a-Ga2O3, Ga atom (bonded to 5 O; 3.49 Å from the defect) at an O vacancy holding one H (charge -1; as H on metal; the missing O was bonded to 3 Ga; nearest metals Ga at 1.6 Å, Ga at 1.6 Å, Ga at 2.1 Å, Ga at 3.3 Å and Ga at 3.4 Å); r²SCAN (remark: not checked against measurements; a learned potential made the glass; metals trap two of the electrons, and in HSE06 such forms are almost never as stable as charge +1; without the cell's charged background, about 0.2 eV higher per unit of positive charge; with the core hole its sign may differ); ΔE_B(Ga 1s, initial state) with respect to the pristine-film Ga average -0.22 eV; initial-state Ga 1s core-level binding energy shift relative to the same atom in the defect-free structure 0.01 eV
low-density amorphous structure of InGaZnO4 at 4.75 grams per cubic centimetre, Ga atom (bonded to 5 O; 3.87 Å from the defect) at interstitial H (charge +1; as a hydroxyl; nearest metals Zn at 2.5 Å, In at 2.6 Å, Zn at 2.6 Å, In at 2.8 Å and In at 3.0 Å); r²SCAN (remark: not checked against measurements; a learned potential made the glass; without the cell's charged background, about 0.2 eV higher per unit of positive charge; with the core hole its sign may differ); ΔE_B(Ga 1s, initial state) with respect to the pristine-film Ga average 0.07 eV; initial-state Ga 1s core-level binding energy shift relative to the same atom in the defect-free structure 0.10 eV
Ga-Zn-O in the amorphous phase (Ga:Zn at. ratio 2:1), Ga atom (bonded to 5 O; to 4 O without the defect; 3.84 Å from the defect) at interstitial H (charge -1; as H on metal; nearest metals Ga at 1.6 Å, Ga at 1.9 Å, Ga at 2.6 Å, Zn at 2.7 Å and Zn at 3.2 Å); r²SCAN (remark: not checked against measurements; a learned potential made the glass; usually not the lowest form at this charge; without the cell's charged background, about 0.2 eV higher per unit of positive charge; with the core hole its sign may differ); ΔE_B(Ga 1s, initial state) with respect to the pristine-film Ga average -0.04 eV; initial-state Ga 1s core-level binding energy shift relative to the same atom in the defect-free structure -0.34 eV
In-Ga-O in the amorphous phase (In:Ga at. ratio 2:1), Ga atom (bonded to 4 O; 3.05 Å from the defect) at an O vacancy holding one H (charge +1; as H on metal; the missing O was bonded to 1 In and 2 Ga; nearest metals Ga at 2.1 Å, Ga at 2.5 Å, In at 3.1 Å, Ga at 3.2 Å and Ga at 3.6 Å); r²SCAN (remark: not checked against measurements; a learned potential made the glass; without the cell's charged background, about 0.2 eV higher per unit of positive charge; with the core hole its sign may differ); ΔE_B(Ga 1s, initial state) with respect to the pristine-film Ga average -0.06 eV; initial-state Ga 1s core-level binding energy shift relative to the same atom in the defect-free structure 0.04 eV
amorphous In-Ga-Zn-O (In:Ga:Zn = 1:3:2), Ga atom (bonded to 4 O; 2.31 Å from the defect) at an O vacancy holding one H (charge +1; as H on metal; the missing O was bonded to 1 In and 3 Ga; nearest metals Ga at 1.6 Å, Ga at 2.3 Å, In at 2.4 Å, Ga at 2.5 Å and Ga at 3.1 Å); r²SCAN (remark: not checked against measurements; a learned potential made the glass; without the cell's charged background, about 0.2 eV higher per unit of positive charge; with the core hole its sign may differ); ΔE_B(Ga 1s, initial state) with respect to the pristine-film Ga average 0.37 eV; initial-state Ga 1s core-level binding energy shift relative to the same atom in the defect-free structure 0.43 eV
In-Ga-O in the amorphous phase (In:Ga at. ratio 1:1), Ga atom (neighbours O at 1.86, 1.86, 1.90, 1.91 and 2.13 Å; nearest metal In at 2.99 Å; 3.01 Å from the defect) at an O vacancy (charge +2; the missing O was bonded to 1 In and 2 Ga; nearest metals Ga at 1.7 Å, Ga at 1.8 Å, In at 2.1 Å, Ga at 3.0 Å and Ga at 3.2 Å); r²SCAN (remark: not checked against measurements; a learned potential made the glass; without the cell's charged background, about 0.2 eV higher per unit of positive charge; with the core hole its sign may differ); ΔE_B(Ga 1s, initial state) with respect to the pristine-film Ga average -0.67 eV; initial-state Ga 1s core-level binding energy shift relative to the same atom in the defect-free structure -0.39 eV
Ga-Zn-O in the amorphous phase (Ga:Zn at. ratio 5:1), Ga atom (bonded to 4 O; 3.17 Å from the defect) at interstitial H (charge +1; as a hydroxyl; nearest metals Ga at 2.4 Å, Zn at 2.4 Å, Ga at 2.6 Å, Ga at 3.1 Å and Ga at 3.2 Å); r²SCAN (remark: not checked against measurements; a learned potential made the glass; without the cell's charged background, about 0.2 eV higher per unit of positive charge; with the core hole its sign may differ); ΔE_B(Ga 1s, initial state) with respect to the pristine-film Ga average 0.14 eV; initial-state Ga 1s core-level binding energy shift relative to the same atom in the defect-free structure 0.22 eV
amorphous In-Ga-Zn-O (In:Ga:Zn = 2:1:1), Ga atom (bonded to 4 O; 3.91 Å from the defect) at an O vacancy holding two H (charge +2; as one H on metal and a hydroxyl; the missing O was bonded to 4 In; nearest metals In at 2.0 Å, In at 2.3 Å, In at 2.4 Å, In at 2.7 Å and In at 3.6 Å); r²SCAN (remark: not checked against measurements; a learned potential made the glass; without the cell's charged background, about 0.2 eV higher per unit of positive charge; with the core hole its sign may differ); ΔE_B(Ga 1s, initial state) with respect to the pristine-film Ga average 0.29 eV; initial-state Ga 1s core-level binding energy shift relative to the same atom in the defect-free structure -0.06 eV
Ga-Zn-O in the amorphous phase (Ga:Zn at. ratio 1:1), Ga atom (bonded to 4 O; 3.74 Å from the defect) at interstitial H (charge -1; as a hydroxyl; nearest metals Zn at 2.3 Å, Ga at 2.3 Å, Ga at 2.5 Å, Ga at 3.2 Å and Zn at 3.3 Å); r²SCAN (remark: not checked against measurements; a learned potential made the glass; it may ionize in a larger cell; metals trap two of the electrons, and in HSE06 such forms are almost never as stable as charge +1; includes a lasting rearrangement of the glass; without the cell's charged background, about 0.2 eV higher per unit of positive charge; with the core hole its sign may differ); ΔE_B(Ga 1s, initial state) with respect to the pristine-film Ga average -0.09 eV; initial-state Ga 1s core-level binding energy shift relative to the same atom in the defect-free structure 0.01 eV
In-Ga-O in the amorphous phase (In:Ga at. ratio 1:2), Ga atom (neighbours O at 1.84, 1.85, 1.86 and 1.88 Å; nearest metal Ga at 2.87 Å; 2.15 Å from the defect) at an O vacancy (charge +2; the missing O was bonded to 4 Ga; nearest metals Ga at 2.1 Å, Ga at 2.1 Å, Ga at 2.1 Å, Ga at 2.2 Å and Ga at 3.3 Å); r²SCAN (remark: not checked against measurements; a learned potential made the glass; without the cell's charged background, about 0.2 eV higher per unit of positive charge; with the core hole its sign may differ); ΔE_B(Ga 1s, initial state) with respect to the pristine-film Ga average 0.64 eV; initial-state Ga 1s core-level binding energy shift relative to the same atom in the defect-free structure 0.58 eV
In-Ga-O in the amorphous phase (In:Ga at. ratio 3:1), Ga atom (bonded to 4 O; 3.30 Å from the defect) at an O vacancy holding one H (charge -1; as H on metal; the missing O was bonded to 2 In and 2 Ga; nearest metals Ga at 2.0 Å, In at 2.2 Å, In at 2.4 Å, Ga at 2.5 Å and Ga at 3.3 Å); r²SCAN (remark: not checked against measurements; a learned potential made the glass; it may ionize in a larger cell; metals trap two of the electrons, and in HSE06 such forms are almost never as stable as charge +1; includes a lasting rearrangement of the glass; without the cell's charged background, about 0.2 eV higher per unit of positive charge; with the core hole its sign may differ); ΔE_B(Ga 1s, initial state) with respect to the pristine-film Ga average 0.10 eV; initial-state Ga 1s core-level binding energy shift relative to the same atom in the defect-free structure 0.10 eV
amorphous In-Ga-Zn-O (In:Ga:Zn = 1:1:2), Ga atom (bonded to 4 O; 2.93 Å from the defect) at an O vacancy (charge 0; the missing O was bonded to 1 In, 1 Ga and 2 Zn; nearest metals Zn at 1.6 Å, Zn at 1.7 Å, In at 2.1 Å, Ga at 2.9 Å and Ga at 3.7 Å); r²SCAN (remark: not checked against measurements; a learned potential made the glass; includes a lasting rearrangement of the glass; with the core hole its sign may differ); ΔE_B(Ga 1s, initial state) with respect to the pristine-film Ga average -0.02 eV; initial-state Ga 1s core-level binding energy shift relative to the same atom in the defect-free structure 0.40 eV
In-Ga-O in the amorphous phase (In:Ga at. ratio 1:5), Ga atom (with a share of the trapped electrons; neighbours O at 1.88, 1.94, 1.95 and 1.99 Å; nearest metal Ga at 2.81 Å; 2.07 Å from the defect) at an O vacancy holding one H (charge -1; as H on metal; the missing O was bonded to 1 In and 3 Ga; nearest metals Ga at 1.5 Å, Ga at 2.1 Å, Ga at 2.1 Å, In at 2.3 Å and In at 3.5 Å); r²SCAN (remark: not checked against measurements; a learned potential made the glass; metals trap two of the electrons, and in HSE06 such forms are almost never as stable as charge +1; without the cell's charged background, about 0.2 eV higher per unit of positive charge; with the core hole its sign may differ); ΔE_B(Ga 1s, initial state) with respect to the pristine-film Ga average 0.13 eV; initial-state Ga 1s core-level binding energy shift relative to the same atom in the defect-free structure -0.01 eV
amorphous In-Ga-Zn-O (In:Ga:Zn = 1:1:4), Ga atom (bonded to 4 O; 3.88 Å from the defect) at interstitial H (charge -1; as H on metal; nearest metals Zn at 1.6 Å, Zn at 1.7 Å, Zn at 2.9 Å, Ga at 3.2 Å and In at 3.5 Å); r²SCAN (remark: not checked against measurements; a learned potential made the glass; usually not the lowest form at this charge; includes a lasting rearrangement of the glass; without the cell's charged background, about 0.2 eV higher per unit of positive charge; with the core hole its sign may differ); ΔE_B(Ga 1s, initial state) with respect to the pristine-film Ga average -0.14 eV; initial-state Ga 1s core-level binding energy shift relative to the same atom in the defect-free structure 0.09 eV
amorphous In-Ga-Zn-O (In:Ga:Zn = 1:2:1), Ga atom (bonded to 4 O; 3.42 Å from the defect) at interstitial H (charge -1; as a hydroxyl; nearest metals Zn at 2.4 Å, Ga at 2.5 Å, Zn at 2.6 Å, Ga at 2.7 Å and Zn at 2.7 Å); r²SCAN (remark: not checked against measurements; a learned potential made the glass; it may ionize in a larger cell; metals trap two of the electrons, and in HSE06 such forms are almost never as stable as charge +1; without the cell's charged background, about 0.2 eV higher per unit of positive charge; with the core hole its sign may differ); ΔE_B(Ga 1s, initial state) with respect to the pristine-film Ga average 0.08 eV; initial-state Ga 1s core-level binding energy shift relative to the same atom in the defect-free structure -0.02 eV
amorphous In-Ga-Zn-O (In:Ga:Zn = 1:4:1), Ga atom (bonded to 5 O; 3.36 Å from the defect) at interstitial H (charge -1; as H on metal; nearest metals Ga at 1.5 Å, Zn at 1.7 Å, Ga at 2.9 Å, Ga at 3.3 Å and Ga at 3.4 Å); r²SCAN (remark: not checked against measurements; a learned potential made the glass; usually not the lowest form at this charge; without the cell's charged background, about 0.2 eV higher per unit of positive charge; with the core hole its sign may differ); ΔE_B(Ga 1s, initial state) with respect to the pristine-film Ga average -0.41 eV; initial-state Ga 1s core-level binding energy shift relative to the same atom in the defect-free structure 0.07 eV